amorphous-phase InGaZnO<sub>4</sub>, O atom (of a hydroxyl; neighbours Zn at 1.93 Å (which has 4 O), In at 2.13 Å (6 O), Zn at 2.17 Å (5 O); H at 0.979 Å; 0.98 Å from the defect) at interstitial H (charge +1; as a hydroxyl; nearest metals Zn at 2.2 Å, Zn at 2.4 Å, In at 2.5 Å, Ga at 2.7 Å and Ga at 2.8 Å), 1 eV broadening, energy scale calibrated to ZnO's measured peak by r2SCAN with a full core hole (remark: not checked against measurements; a learned potential made the glass) => σ<sub>peak</sub> of the O K-edge absorption (single peak) 1.29 Mb
the reaction O2* → 2 O* on Ru(10-15) by harmonic transition-state theory on rev-vdW-DF2 (remark: this method missed its lab check on barriers; it probably has a faster way to split) => log₁₀ of the forward rate constant k<sub>f</sub> (s⁻¹) at 200 °C 13.0, log₁₀ of the forward rate constant k<sub>f</sub> (s⁻¹) at 300 °C 13.0, log₁₀ of the forward rate constant k<sub>f</sub> (s⁻¹) at 400 °C 13.0, lg(k<sub>rev</sub>/s⁻¹) at 300 °C, site-normalised, unit coverages -17.8, log10 of the reactive sticking coefficient at 300 °C 0.0
densified a-SiO<sub>2</sub>, one CO2 molecule, at one cell's bottleneck, in a ring of 8 Si and 8 O atoms, centred 1.85 Å from the nearest atom of the undisturbed glass, closest contact C to O 2.39 Å, at the transition state by r2SCAN+rVV10 (remark: the glass is a bond-switching model) => guest harm. vib. freq. (7th highest, glass fixed) 200 1/cm, guest harm. vib. freq. (8th highest, glass fixed) 160 1/cm
clean Si(100)-p(2×2) surface with asymmetric dimers, surface Si atom (bonded to 3 Si, and to N of the adsorbate; 0.4 Å below the adsorbate-free surface's top heavy atom; one of 2 alike) beside intact adsorbed Zr(NMe2)4, coverage 0.85 per nm² by r2SCAN on r2SCAN+rVV10 geometries => ground-state partial charge on Si from Bader analysis 0.43 e, final-state partial charge on Si from Bader analysis, including the charge of the core hole -0.49 e
decomposition of surface-bound CHC(O)CHC(C)O to surface-bound CC(O)CHC(C)O and hydrogen adatom on Mo(111) by harmonic transition-state theory on RPBE//rev-vdW-DF2 => log₁₀ of the forward rate constant k<sub>f</sub> (s⁻¹) at 200 °C 3.7, log₁₀ of the forward rate constant k<sub>f</sub> (s⁻¹) at 300 °C 5.4, log₁₀ of the forward rate constant k<sub>f</sub> (s⁻¹) at 400 °C 6.6, lg(k<sub>rev</sub>/s⁻¹) at 300 °C, site-normalised, unit coverages 6.6
monoclinic hafnia, complex formed by an O vacancy and substitutional F on the O site (VO–FO), on the O site with 4 Hf neighbours at a mean 2.20 Å and the O site with 3 Hf neighbours at a mean 2.08 Å, net spin 1 μB at charge 0 and 0 μB at charge -1 by HSE (remark: such barriers missed their lab check, and real ones can be far lower) => height of the crossing point above the initial-state minimum in the configuration coordinate diagram, electron capture at q = 0 0.04 eV, electron capture barrier from Marcus theory (initial charge state 0) 0.04 eV